compound & system & method & remark & result \\
\hline
isolated neutral Na–Ag atom pair & lowest electronic state found, relative to the separate atoms & scalar-relativistic Hartree-Fock & not checked against measurements & interaction energy at a separation of 1.8 Å 3.237 eV; interaction energy at a separation of 2 Å 1.345 eV; interaction energy at a separation of 2.2 Å 0.403 eV \\
isolated neutral F–Ta atom pair & lowest electronic state found, relative to the separate atoms & scalar-relativistic LDA & not checked against measurements; lacks spin-orbit coupling, which matters here & interaction energy at a separation of 0.8 Å 158.9 eV; interaction energy at a separation of 0.9 Å 91.13 eV; interaction energy at a separation of 1 Å 51.58 eV; interaction energy at a separation of 1.1 Å 27.69 eV; interaction energy at a separation of 1.2 Å 12.83 eV; interaction energy at a separation of 1.3 Å 3.616 eV \\
isolated neutral He–Xe atom pair & lowest electronic state found, relative to the separate atoms & scalar-relativistic CCSD(T) & the same calculation in r2SCAN missed its lab check on noble gases' repulsion below 80 eV & interaction energy at a separation of 1.6 Å 5.661 eV; interaction energy at a separation of 1.8 Å 3.079 eV; interaction energy at a separation of 2 Å 1.629 eV; interaction energy at a separation of 2.2 Å 0.838 eV; interaction energy at a separation of 2.4 Å 0.417 eV; interaction energy at a separation of 2.6 Å 0.199 eV \\
isolated neutral Mg–Mn atom pair & lowest electronic state found, relative to the separate atoms & scalar-relativistic ωB97M-V & not checked against measurements & interaction energy at a separation of 0.45 Å 843.5 eV; interaction energy at a separation of 0.5 Å 617.9 eV; interaction energy at a separation of 0.6 Å 358.8 eV; interaction energy at a separation of 0.7 Å 226.5 eV; interaction energy at a separation of 0.8 Å 148.3 eV; interaction energy at a separation of 0.9 Å 96.50 eV \\
an isolated pair of neutral Zr and Pd atoms & lowest electronic state found, relative to the separate atoms & scalar-relativistic LDA & not checked against measurements & interaction energy at a separation of 1.3 Å 41.06 eV; interaction energy at a separation of 1.4 Å 23.43 eV; interaction energy at a separation of 1.5 Å 12.32 eV; interaction energy at a separation of 1.6 Å 5.363 eV; interaction energy at a separation of 1.8 Å -1.572 eV; interaction energy at a separation of 2 Å -3.998 eV \\
an isolated pair of neutral K and Hg atoms & lowest electronic state found, relative to the separate atoms & scalar-relativistic PBE0 & not checked against measurements & interaction energy at a separation of 0.7 Å 699.9 eV; interaction energy at a separation of 0.8 Å 420.4 eV; interaction energy at a separation of 0.9 Å 261.7 eV; interaction energy at a separation of 1 Å 168.9 eV; interaction energy at a separation of 1.1 Å 112.0 eV; interaction energy at a separation of 1.2 Å 75.69 eV \\
an isolated pair of neutral Ge and I atoms & lowest electronic state found, relative to the separate atoms & scalar-relativistic PBE0 & not checked against measurements & interaction energy at a separation of 1.3 Å 54.65 eV; interaction energy at a separation of 1.4 Å 36.31 eV; interaction energy at a separation of 1.5 Å 23.68 eV; interaction energy at a separation of 1.6 Å 14.91 eV; interaction energy at a separation of 1.8 Å 4.595 eV; interaction energy at a separation of 2 Å -0.239 eV \\
isolated neutral Mg–Al atom pair & lowest electronic state found, relative to the separate atoms & scalar-relativistic Hartree-Fock & not checked against measurements & interaction energy at a separation of 0.8 Å 101.6 eV; interaction energy at a separation of 0.9 Å 64.89 eV; interaction energy at a separation of 1 Å 43.71 eV; interaction energy at a separation of 1.1 Å 30.92 eV; interaction energy at a separation of 1.2 Å 22.73 eV; interaction energy at a separation of 1.3 Å 17.17 eV \\
an isolated pair of neutral Cl and Ru atoms & lowest electronic state found, relative to the separate atoms & scalar-relativistic ωB97M-V & not checked against measurements & interaction energy at a separation of 0.25 Å 8046.1 eV; interaction energy at a separation of 0.3 Å 5323.2 eV; interaction energy at a separation of 0.35 Å 3704.7 eV; interaction energy at a separation of 0.4 Å 2584.8 eV; interaction energy at a separation of 0.45 Å 1845.7 eV; interaction energy at a separation of 0.5 Å 1356.2 eV \\
isolated neutral Na–As atom pair & lowest electronic state found, relative to the separate atoms & scalar-relativistic CCSD(T) & not checked against measurements & interaction energy at a separation of 1.8 Å 3.200 eV; interaction energy at a separation of 2 Å 1.113 eV; interaction energy at a separation of 2.2 Å -0.219 eV; interaction energy at a separation of 2.4 Å -0.860 eV \\
isolated neutral O–Fe atom pair & lowest electronic state found, relative to the separate atoms & scalar-relativistic MP2 & not checked against measurements & interaction energy at a separation of 0.9 Å 33.74 eV; interaction energy at a separation of 1 Å 17.62 eV; interaction energy at a separation of 1.3 Å -1.203 eV; interaction energy at a separation of 1.4 Å -1.914 eV \\
isolated neutral P–Os atom pair & lowest electronic state found, relative to the separate atoms & scalar-relativistic PBE0 & not checked against measurements; lacks spin-orbit coupling, which matters here & interaction energy at a separation of 1.5 Å 6.833 eV; interaction energy at a separation of 1.6 Å 1.806 eV; interaction energy at a separation of 1.8 Å -2.908 eV; interaction energy at a separation of 2 Å -3.869 eV \\
isolated neutral Nb–Pd atom pair & lowest electronic state found, relative to the separate atoms & scalar-relativistic MP2 & not checked against measurements & interaction energy at a separation of 1.2 Å 70.85 eV; interaction energy at a separation of 1.3 Å 42.41 eV; interaction energy at a separation of 1.4 Å 24.52 eV; interaction energy at a separation of 1.5 Å 13.29 eV; interaction energy at a separation of 1.6 Å 6.302 eV; interaction energy at a separation of 1.8 Å -0.556 eV \\
isolated neutral Co–Rb atom pair & lowest electronic state found, relative to the separate atoms & scalar-relativistic ωB97M-V & not checked against measurements & interaction energy at a separation of 1.2 Å 41.43 eV; interaction energy at a separation of 1.3 Å 26.34 eV; interaction energy at a separation of 1.4 Å 16.83 eV; interaction energy at a separation of 1.5 Å 10.89 eV; interaction energy at a separation of 1.6 Å 7.253 eV; interaction energy at a separation of 1.8 Å 3.068 eV \\
isolated neutral Mn–Y atom pair & lowest electronic state found, relative to the separate atoms & scalar-relativistic r²SCAN & not checked against measurements & interaction energy at a separation of 2 Å -0.414 eV; interaction energy at a separation of 2.2 Å -0.713 eV \\
an isolated pair of neutral Cl and Lu atoms & lowest electronic state found, relative to the separate atoms & scalar-relativistic CCSD(T) & not checked against measurements & interaction energy at a separation of 0.45 Å 2311.6 eV; interaction energy at a separation of 0.5 Å 1651.6 eV; interaction energy at a separation of 0.6 Å 894.3 eV; interaction energy at a separation of 0.7 Å 525.4 eV; interaction energy at a separation of 0.8 Å 324.1 eV; interaction energy at a separation of 0.9 Å 202.6 eV \\
an isolated pair of neutral Se and Sr atoms & lowest electronic state found, relative to the separate atoms & scalar-relativistic LDA & not checked against measurements & interaction energy at a separation of 1.3 Å 49.40 eV; interaction energy at a separation of 1.4 Å 33.08 eV; interaction energy at a separation of 1.5 Å 22.21 eV; interaction energy at a separation of 1.6 Å 14.47 eV; interaction energy at a separation of 1.8 Å 4.562 eV; interaction energy at a separation of 2 Å -0.617 eV \\
an isolated pair of neutral Ag and Ta atoms & lowest electronic state found, relative to the separate atoms & scalar-relativistic r²SCAN & not checked against measurements; lacks spin-orbit coupling, which matters here & interaction energy at a separation of 1.8 Å 5.543 eV; interaction energy at a separation of 2 Å 1.225 eV; interaction energy at a separation of 2.2 Å -0.735 eV; interaction energy at a separation of 2.4 Å -1.511 eV \\
isolated neutral Ru–Ir atom pair & lowest electronic state found, relative to the separate atoms & scalar-relativistic PBE0 & not checked against measurements & interaction energy at a separation of 0.4 Å 7669.4 eV; interaction energy at a separation of 0.45 Å 5319.1 eV; interaction energy at a separation of 0.5 Å 3768.0 eV; interaction energy at a separation of 0.6 Å 2039.7 eV; interaction energy at a separation of 0.7 Å 1171.3 eV; interaction energy at a separation of 0.8 Å 681.9 eV \\
an isolated pair of neutral Y and Pt atoms & lowest electronic state found, relative to the separate atoms & scalar-relativistic PBE0 & not checked against measurements & interaction energy at a separation of 0.35 Å 10263.9 eV; interaction energy at a separation of 0.4 Å 7064.9 eV; interaction energy at a separation of 0.45 Å 4955.7 eV; interaction energy at a separation of 0.5 Å 3509.3 eV; interaction energy at a separation of 0.6 Å 1881.3 eV; interaction energy at a separation of 0.7 Å 1088.6 eV \\
isolated neutral Na–Hf atom pair & lowest electronic state found, relative to the separate atoms & scalar-relativistic Hartree-Fock & not checked against measurements & interaction energy at a separation of 0.25 Å 7562.4 eV; interaction energy at a separation of 0.3 Å 4844.9 eV; interaction energy at a separation of 0.35 Å 3206.2 eV; interaction energy at a separation of 0.4 Å 2212.4 eV; interaction energy at a separation of 0.45 Å 1578.5 eV; interaction energy at a separation of 0.5 Å 1149.7 eV \\
isolated neutral C–Ru atom pair & lowest electronic state found, relative to the separate atoms & scalar-relativistic ωB97M-V & not checked against measurements & interaction energy at a separation of 1 Å 24.73 eV; interaction energy at a separation of 1.1 Å 10.17 eV; interaction energy at a separation of 1.2 Å 1.903 eV; interaction energy at a separation of 1.3 Å -2.701 eV; interaction energy at a separation of 1.4 Å -5.083 eV \\
isolated neutral C–Pt atom pair & lowest electronic state found, relative to the separate atoms & scalar-relativistic PBE0 & not checked against measurements; lacks spin-orbit coupling, which matters here & interaction energy at a separation of 0.8 Å 126.2 eV; interaction energy at a separation of 0.9 Å 69.69 eV; interaction energy at a separation of 1 Å 37.27 eV; interaction energy at a separation of 1.1 Å 18.25 eV; interaction energy at a separation of 1.2 Å 6.965 eV; interaction energy at a separation of 1.3 Å 0.332 eV \\
isolated neutral Kr–Ba atom pair & lowest electronic state found, relative to the separate atoms & scalar-relativistic LDA & not checked against measurements & interaction energy at a separation of 0.35 Å 7852.2 eV; interaction energy at a separation of 0.4 Å 5378.2 eV; interaction energy at a separation of 0.45 Å 3819.8 eV; interaction energy at a separation of 0.5 Å 2818.3 eV; interaction energy at a separation of 0.6 Å 1639.4 eV; interaction energy at a separation of 0.7 Å 976.0 eV \\
isolated neutral Cr–Fe atom pair & lowest electronic state found, relative to the separate atoms & scalar-relativistic PBE0 & not checked against measurements & interaction energy at a separation of 1.8 Å 0.968 eV; interaction energy at a separation of 2 Å 0.022 eV \\
isolated neutral H–Au atom pair & lowest electronic state found, relative to the separate atoms & scalar-relativistic LDA & not checked against measurements & interaction energy at a separation of 0.3 Å 524.6 eV; interaction energy at a separation of 0.35 Å 360.8 eV; interaction energy at a separation of 0.4 Å 254.5 eV; interaction energy at a separation of 0.45 Å 182.3 eV; interaction energy at a separation of 0.5 Å 132.0 eV; interaction energy at a separation of 0.6 Å 70.84 eV \\
an isolated pair of neutral Cr and Ni atoms & lowest electronic state found, relative to the separate atoms & scalar-relativistic LDA & not checked against measurements & interaction energy at a separation of 0.6 Å 566.7 eV; interaction energy at a separation of 0.7 Å 309.2 eV; interaction energy at a separation of 0.8 Å 178.1 eV; interaction energy at a separation of 0.9 Å 104.7 eV; interaction energy at a separation of 1 Å 60.75 eV; interaction energy at a separation of 1.1 Å 34.60 eV \\
isolated neutral La–Os atom pair & lowest electronic state found, relative to the separate atoms & scalar-relativistic Hartree-Fock & not checked against measurements & interaction energy at a separation of 0.9 Å 527.0 eV; interaction energy at a separation of 1 Å 328.0 eV \\
isolated neutral Mg–Hf atom pair & lowest electronic state found, relative to the separate atoms & scalar-relativistic Hartree-Fock & not checked against measurements; lacks spin-orbit coupling, which matters here & interaction energy at a separation of 0.9 Å 162.2 eV; interaction energy at a separation of 1 Å 109.2 eV; interaction energy at a separation of 1.1 Å 73.84 eV; interaction energy at a separation of 1.2 Å 50.15 eV; interaction energy at a separation of 1.3 Å 34.56 eV; interaction energy at a separation of 1.4 Å 24.31 eV \\
an isolated pair of neutral Al and Br atoms & lowest electronic state found, relative to the separate atoms & scalar-relativistic r²SCAN & not checked against measurements & interaction energy at a separation of 0.5 Å 938.9 eV; interaction energy at a separation of 0.6 Å 541.1 eV; interaction energy at a separation of 0.7 Å 315.0 eV; interaction energy at a separation of 0.8 Å 193.1 eV; interaction energy at a separation of 0.9 Å 124.9 eV; interaction energy at a separation of 1 Å 83.74 eV \\
isolated neutral Ne–Sn atom pair & lowest electronic state found, relative to the separate atoms & scalar-relativistic PBE0 & not checked against measurements & interaction energy at a separation of 1.1 Å 55.38 eV; interaction energy at a separation of 1.2 Å 34.70 eV; interaction energy at a separation of 1.3 Å 21.93 eV; interaction energy at a separation of 1.4 Å 14.03 eV; interaction energy at a separation of 1.5 Å 9.090 eV; interaction energy at a separation of 1.6 Å 5.970 eV \\
isolated neutral Cl–Mo atom pair & lowest electronic state found, relative to the separate atoms & scalar-relativistic MP2 & not checked against measurements & interaction energy at a separation of 1.3 Å 29.41 eV; interaction energy at a separation of 1.4 Å 18.13 eV; interaction energy at a separation of 1.5 Å 10.57 eV; interaction energy at a separation of 1.6 Å 5.422 eV; interaction energy at a separation of 1.8 Å -0.519 eV; interaction energy at a separation of 2 Å -2.996 eV \\